Calculated properties

[HSE12s] silicon disulfide (P6_322): calculated minimum direct energy gap = 2.866 eV
[DFT (PBEsol)] La1 Mn1 O6 Sb1 (P312), pressurized to 9 GPa: volume = 12.4 A^3/atom
[SevenNet-l3i5 (machine-learned potential)] ordered MnSe0.5Te0.5 (Pmmn) (remark: not the ground state): volume = 22.0 A^3/atom
[r2SCAN meta-GGA] Li2 Se2 Sr1 (P-3m1): hole effective mass (harmonic mean over directions) = 0.571 m₀, isotropic shear modulus μ (Hill approximation) = 28.03 GPa, VRH-averaged elastic modulus E = 67.88 GPa, elastic stiffness coefficient c11 = 72.95 GPa, elastic stiffness coefficient c12 = 18.18 GPa
[DFT (PBEsol)] Ti2PtAl3 (R-3m): volume = 15.4 A^3/atom
[SevenNet-l3i5 (machine-learned potential)] As1 O6 Sb1 Sr1 (P-31c): isotropic shear modulus μ (Hill approximation) = 48.38 GPa, VRH-averaged elastic modulus E = 124.4 GPa, highest Gamma-point phonon wavenumber of the calculated cell = 693.7 1/cm, ΔE vs. P312 order = -0.649 meV per atom, Poisson's ratio νH in the Hill approximation = 0.285, longitudinal sound velocity vl (polycrystalline) = 5.674 km s⁻¹
[PET-OMat-S (machine-learned potential)] Ge1 Lu2 Te1 (I-42d) (remark: without LO-TO splitting): highest phonon wavenumber at q = 0 (without LO–TO splitting) = 196 1/cm
[r2SCAN meta-GGA] Bi2 In1 Tl1 Zn2 (Cm): calculated Eg = 0.00 eV
[r2SCAN+D3(BJ)] ordered Mo0.25W0.75S1.75Te0.25 (P3m1): cell parameter a = 3.209 Å, lattice constant c = 25.23 Å, density = 7.374 g cm⁻³, nearest-neighbor distance averaged over all atoms = 2.433 Å
[HSE06+BSE] Bi1 Cs1 Sr1 (P4/nmm), pressurized to 3 GPa: median optical transition energy E_med = 3.355 eV
[DFT-LDA] Al5As4Sb (Imm2): calculated minimum direct energy gap = 0.785 eV
[DFT (PBEsol)] Cs2 I1 N3 (P4/mbm): elastic stiffness coefficient c33 = 23.90 GPa, elastic stiffness coefficient c44 = 8.35 GPa, Poisson's ratio νH in the Hill approximation = 0.263, longitudinal sound velocity vl (polycrystalline) = 2.520 km s⁻¹, transverse acoustic velocity vT in polycrystalline form = 1.429 km s⁻¹, elastic-constant Debye temperature TD = 153.7 K